Computed values

With r2SCAN, we obtain for HoCo₂NiB₂ (space group Cmmm, orthorhombic) a ΔHf of -0.48 eV per atom.